Simulation summary

In₀.₅₆₂₅Al₀.₄₃₇₅As₀.₅₆₂₅Sb₀.₄₃₇₅/InAs heterostructure grown on InAs(110)
functional: HSE06 + spin-orbit coupling
CBM of InAs relative to In₀.₅₆₂₅Al₀.₄₃₇₅As₀.₅₆₂₅Sb₀.₄₃₇₅: -0.759 eV
VBM of In₀.₅₆₂₅Al₀.₄₃₇₅As₀.₅₆₂₅Sb₀.₄₃₇₅ relative to InAs: 0.158 eV
calculated band gap E_g of In₀.₅₆₂₅Al₀.₄₃₇₅As₀.₅₆₂₅Sb₀.₄₃₇₅: 0.901 eV
calculated band gap E_g of InAs: 0.300 eV